## BaHg3Pb3 in R3m
r2SCAN, for the best-conducting or the mean polarisation results
lowest plasmon excitation energy (polarization-averaged or polarized along the best-conducting direction): 9.83 eV

## Ga4Al6Sn in I4/mmm, No. 139
r2SCAN, for the best-conducting or the mean polarisation results
lowest plasmon excitation energy (polarization-averaged or polarized along the best-conducting direction): 14.93 eV

## SrPtIn2 in Cmcm
r2SCAN, for the best-conducting or the mean polarisation results
lowest plasmon excitation energy (polarization-averaged or polarized along the best-conducting direction): 11.24 eV

## LiAg4SbO4 in P2/c, No. 13
r2SCAN+rVV10, for the best-conducting or the mean polarisation results
lowest plasmon excitation energy (polarization-averaged or polarized along the best-conducting direction): 1.78 eV

## In3NbS2 in P-6m2, wavelength: 886, thickness: 10
r2SCAN, for the best-conducting or the mean polarisation results
lowest plasmon excitation energy (polarization-averaged or polarized along the best-conducting direction): 9.51 eV

## Lu2NiZn in Fm-3m, No. 225
r2SCAN, for the best-conducting or the mean polarisation results
lowest plasmon excitation energy (polarization-averaged or polarized along the best-conducting direction): 14.31 eV

## Hf2Nb3 in I4/mmm, No. 139
r2SCAN, for the best-conducting or the mean polarisation results
lowest plasmon excitation energy (polarization-averaged or polarized along the best-conducting direction): 12.95 eV

## Ti2SbP in P6_3/mmc, No. 194
r2SCAN, for the best-conducting or the mean polarisation results
remark: above a zero of ε1 at 0.32 eV that is too damped to count
lowest plasmon excitation energy (polarization-averaged or polarized along the best-conducting direction): 18.82 eV

## Cs3In4Bi4 in I4/mmm, No. 139, wavelength: 633, thickness: 10
r2SCAN+rVV10, for the best-conducting or the mean polarisation results
lowest plasmon excitation energy (polarization-averaged or polarized along the best-conducting direction): 1.06 eV

## Lu4PtTe4 in P-43m, No. 215
r2SCAN+rVV10, for the best-conducting or the mean polarisation results
lowest plasmon excitation energy (polarization-averaged or polarized along the best-conducting direction): 15.99 eV

## Y3Cu4Ge4 in Immm, wavelength: 300, thickness: 10
PBEsol, for the best-conducting or the mean polarisation results
lowest plasmon excitation energy (polarization-averaged or polarized along the best-conducting direction): 15.23 eV

## BaNb2O5 in I-4m2
r2SCAN, for the best-conducting or the mean polarisation results
lowest plasmon excitation energy (polarization-averaged or polarized along the best-conducting direction): 2.25 eV